First-principles data

amorphous InGaZnO4, O vacancy (charge +1; the missing O was bonded to 3 In and 1 Zn; nearest metals In at 1.8 Å, Zn at 1.9 Å, In at 2.5 Å, In at 2.6 Å and Ga at 3.5 Å) / HSE06 (remark: not checked against measurements; a learned potential made the glass) / relative energy referenced to the average of the two adjacent charge states (if positive, not stable at any Fermi level) 0.80 eV